Computed values

Nb2MnGa3 [R-3m] | r2SCAN meta-GGA | relative change in magnetic moment per unit volumetric strain, (dM/M)/(dV/V): 0.96 | bulk modulus (K): 154 GPa
Co3Ir [Imm2] | r2SCAN meta-GGA | relative change in magnetic moment per unit volumetric strain, (dM/M)/(dV/V): 1.11 | bulk modulus (K): 241 GPa
Sc2Co3Si5 [C2/c] | r2SCAN meta-GGA | relative change in magnetic moment per unit volumetric strain, (dM/M)/(dV/V): 3.95 | bulk modulus (K): 160 GPa
ScHfTi2Sb2 [I4mm] | r2SCAN meta-GGA | relative change in magnetic moment per unit volumetric strain, (dM/M)/(dV/V): 1.58 | bulk modulus (K): 107 GPa
La4In3Si [Pmm2] | r2SCAN meta-GGA | relative change in magnetic moment per unit volumetric strain, (dM/M)/(dV/V): -0.16 | bulk modulus (K): 52.6 GPa
Cr3PtB3 [Cmcm] | r2SCAN meta-GGA | relative change in magnetic moment per unit volumetric strain, (dM/M)/(dV/V): 2.08 | bulk modulus (K): 175 GPa
Y2CoSi2 [C2/m] | r2SCAN meta-GGA | relative change in magnetic moment per unit volumetric strain, (dM/M)/(dV/V): 1.70 | bulk modulus (K): 98.3 GPa
Ti5TaCo4 [P4/mmm] | r2SCAN meta-GGA | relative change in magnetic moment per unit volumetric strain, (dM/M)/(dV/V): 1.98 | bulk modulus (K): 159 GPa
Sr4NiFe3O12 [Im-3m] | r²SCAN+U | relative change in magnetic moment per unit volumetric strain, (dM/M)/(dV/V): 0.59 | bulk modulus (K): 150 GPa
CoRhIr6 [P4/mmm] | r2SCAN meta-GGA | relative change in magnetic moment per unit volumetric strain, (dM/M)/(dV/V): 1.29 | bulk modulus (K): 336 GPa
NiAs-type CrTe [P63/mmc] | r2SCAN meta-GGA | relative change in magnetic moment per unit volumetric strain, (dM/M)/(dV/V): 0.27 | bulk modulus (K): 65.2 GPa; vs experiment: bulk modulus 45.2 GPa
Fe3GaAl [R-3m] | r2SCAN meta-GGA | relative change in magnetic moment per unit volumetric strain, (dM/M)/(dV/V): 0.86 | bulk modulus (K): 116 GPa